Simulation summary

Formula; Space group; System; Theory; Result
monoclinic In2V2O3S3; C2, #5; +1.6% biaxial strain in the (001) plane, other dimensions held; CHGNet 0.3.0 (machine-learned potential); "strain-induced change in total energy 3.248 meV per atom; mean in-plane stress (negative in compression) 1.887 GPa"
monoclinic In2AlAs3; Pm, #6; -; HSE06@PBE; theoretical direct band gap 0.975 eV